Sr6Pt2Au(11-20) surface [P-31m], 14.8-Å-thick slab by HSE06 -> calculated bandgap energy 0.00 eV
CaLa2As2 [P4/mbm], (100) surface, 4.0 Å film by HSE06 -> calculated bandgap energy 0.00 eV
SrHfPd2 [P4/mmm] by HSE06 -> calculated bandgap energy 0.00 eV
Cu4LaSb3O4S2Se2 [I4mm] by r²SCAN -> calculated bandgap energy 0.47 eV
SrPb2B3P3O15 [C2] by RS-DDH -> calculated bandgap energy 7.54 eV
BaOsF6(11-20) surface [R-3], 3.7-Å-thick slab by r²SCAN -> calculated bandgap energy 0.80 eV
SrZrSe3 [Pnma] by HSE06 -> calculated bandgap energy 0.81 eV
Sc2Ni2In(100) surface [P4/mbm], 7.1-Å-thick slab by r²SCAN -> calculated bandgap energy 0.00 eV
TaW2Mo [Imm2], (010) surface, 6.7 Å film by r²SCAN -> calculated bandgap energy 0.00 eV
CsHS2O7(001) surface [P-1], 8.6-Å-thick slab by HISS+SOC -> calculated bandgap energy 7.87 eV
Cs2PoAt6(111) surface [Fm-3m], 13.8-Å-thick slab by r2SCAN+D3(BJ) -> calculated bandgap energy 1.45 eV
YScO3 [Pnma], (001) surface, 5.4 Å film by HSE12 -> calculated bandgap energy 5.12 eV; vs experiment: YScO3 (amorphous): band gap = 6.0 eV (film)
Y2CoZn [P4/mmm], (110) surface, 9.6 Å film by r²SCAN -> calculated bandgap energy 0.00 eV
RbMo3Se3(0001) surface [P63/m], 4.5-Å-thick slab by HSE06 -> calculated bandgap energy 0.68 eV
NiAlS2(110) surface [I-42d], 7.3-Å-thick slab by PBEsol+DMFT -> calculated bandgap energy 0.72 eV
Ti2NbC [C2/m] by HSE06 -> calculated bandgap energy 0.00 eV